First-principles data

zinc-blende GaAs [F-43m], O on As's site next to Sn on Ga's site, charge +1, spin 1/2, about C3v symmetry, nucleus: Sn with 3 As at 2.61 Å and 1 O at 2.97 Å, part of the defect and with the most spin
functional: r2SCAN on HSE06 geometries
remark: this charge is never the stable one; the isotropic part lacks core polarization
isotropic ¹¹⁹Sn hyperfine coupling a: -4742 MHz
axial ¹¹⁹Sn hyperfine coupling b (A∥ = a + 2b): -312 MHz

rutile SnO2 [P42/mnm], Ni on Sn's site, charge -1, spin 3/2, about D2h symmetry, nucleus: Sn with 6 O at 2.04 to 2.09 Å, 3.15 Å from the atom with the most spin, mean of 2 alike
functional: DD-PBE0 on HSE06 geometries
remark: the ground state is unsure; the isotropic part lacks core polarization
isotropic ¹¹⁹Sn hyperfine coupling a: 54.4 MHz
axial ¹¹⁹Sn hyperfine coupling b (A∥ = a + 2b): -0.90 MHz

monoclinic hafnium(IV) oxide, Sn_Hf–W_Hf center, charge -1, spin 1/2, about C1 symmetry, nucleus: Sn with 6 O at 2.06 to 2.39 Å, part of the defect, 3.43 Å from the atom with the most spin
functional: HSE06
remark: this charge is never the stable one; may be spin-contaminated; the isotropic part lacks core polarization
isotropic ¹¹⁹Sn hyperfine coupling a: 23417 MHz
axial ¹¹⁹Sn hyperfine coupling b (A∥ = a + 2b): 87.8 MHz